Computed values

Mg2AsP3 (C2)
functional: r2SCAN
mean electron mass: 0.20 m_e

Fe3 Pt8 Ru1 (C2/m)
functional: PBEsol
remark: not the ground state
energy of mixing from RuPt2 and FePt2 in the I4/mmm structure: 4.160 meV/atom
Poisson's ratio (Hill average): 0.312
longitudinal speed of sound in a polycrystal: 4.768 km/s
transverse speed of sound in a polycrystal: 2.492 km/s
elastic Debye temperature: 343.6 K

N1 Zr3 (P6₃22)
functional: r2SCAN
calculated band gap: 0.0 eV

wurtzite MgS
functional: TASK
calculated band gap: 6.1 eV

WSeTe (C2/m), -1% biaxial strain in the (100) plane
functional: r²SCAN+D3(BJ)
volume: 23 Å³/atom

Ba1 Mo1 O8 Sr1 W1 (I-4m2)
functional: HSE06
remark: doubtful: it includes the strain energy of another functional's geometry
energy of mixing from BaSrMo2O8 and BaSrW2O8 in the I-4m2 structure: -0.984 meV/atom

B4 Ca1 Y1 (P6/mmm)
functional: HSEsol+SOC
calculated band gap: 0.0 eV

La3GeTe2 (P-3m1)
functional: r2SCAN
resistivity from phonons at 300 K (in the basal plane): 37.82 μΩ cm
resistivity from phonons at 300 K (along c): 33.48 μΩ cm
electron-phonon coupling constant λ: 0.271
electrons' mean free path at 300 K: 7.702 nm

Li2RaGeSe4 (I-42m)
functional: r2SCAN
hole mass (harmonic mean over directions): 0.848 m_e

Ta2 Ti2 W3 (R-3m)
functional: r²SCAN+SOC
energy of formation: 0.0 eV/atom

YBO2Se (Cmc21)
functional: PBEsol
static permittivity: 10

Co1 Cu1 Pt1 (Imm2)
functional: MACE-MPA-0 (machine-learned potential)
volume: 13 Å³/atom